{"formula": "a free-standing (010) film of 7 cation layers cut from monoclinic (P21/c) Hf0.5Zr0.5O2", "case": "Hf and Zr in alternate planes, bare", "xc": "r2SCAN+rVV10", "remark": "not checked against measurements", "⟨q_Bader⟩ of cations in cation layer 1 (surface layer = 1, average of both faces) [e]": 2.62, "⟨q_Bader⟩ of cations in cation layer 2 (surface layer = 1, average of both faces) [e]": 2.65, "⟨q_Bader⟩ of cations in cation layer 3 (surface layer = 1, average of both faces) [e]": 2.66, "⟨q_Bader⟩ of cations in cation layer 4 (surface layer = 1, average of both faces) [e]": 2.66}
{"formula": "isolated slab with 2 metal-atom layers built from bulk ferroelectric Pca21 ZrO2 in the (100) orientation", "case": "polar axis c, with 2 × (O replaced by 2 F) on each face per 26 Å² cell", "xc": "r2SCAN+rVV10", "remark": "not checked against measurements", "⟨q_Bader⟩ of cations in cation layer 1 (surface layer = 1, average of both faces) [e]": 2.77}
{"formula": "free-standing rhombohedral (R3) HfO2(111) slab with 8 cation layers", "case": "indexed on a 5.1 × 5.1 × 5.1 Å cell, bare, faces named by its polarization as cut", "xc": "r2SCAN+rVV10", "remark": "not checked against measurements; the film left that phase as it relaxed, and what it became depends on the search", "average Bader charge on the cations of cation plane 1, counting from the surface with positive polarization charge [e]": 2.63, "average Bader charge on the cations of cation plane 2, counting from the surface with positive polarization charge [e]": 2.66, "average Bader charge on the cations of cation plane 3, counting from the surface with positive polarization charge [e]": 2.66, "average Bader charge on the cations of cation plane 4, counting from the surface with positive polarization charge [e]": 2.66, "average Bader charge on the cations of cation plane 5, counting from the surface with positive polarization charge [e]": 2.66, "average Bader charge on the cations of cation plane 6, counting from the surface with positive polarization charge [e]": 2.66}